Benchmark for DyCoGa5 (P4/mmm)

Lattice constant a
- calculated, PBEsol: 4.144 Å
- measured: 4.216 Å (HoCoGa5 type)

Lattice constant c
- calculated, PBEsol: 6.698 Å
- measured: 6.802 Å (HoCoGa5 type)